Computed values

| formula | space group | theory | result |
|---|---|---|---|
| tetragonal BaNiBiAs | P4/nmm | r²SCAN+rVV10 | absolute value of eQV_zz/h at the nickel nucleus 2.69 MHz; maximum nickel nuclear quadrupole resonance (NQR) frequency 1.34 MHz; principal component of the electric field gradient at the bismuth site -90.1 ×10²¹ V/m²; electric field gradient asymmetry η at the bismuth nucleus 0.00; absolute value of eQV_zz/h at the bismuth nucleus 920 MHz; maximum bismuth nuclear quadrupole resonance (NQR) frequency 153 MHz |
| rhombohedral Rb2RhU3O12 | R-3m | r²SCAN | density-of-states mass of conduction electrons 9.9 m₀; N_c at room temperature 7.8e+20 cm^-3; energy distance to the next-lowest conduction band with the same spin orientation 1.04 eV; hole eff. mass 4.0 m₀; hole density-of-states effective mass 5.7 m₀; effective valence band density of states (300 K) 3.4e+20 cm^-3 |